First-principles data

We ran DFT-HSE06 on CuInGa4O8 [F-43m] and found that its largest single-site spin moment (m_max) is 0.000 μ_B.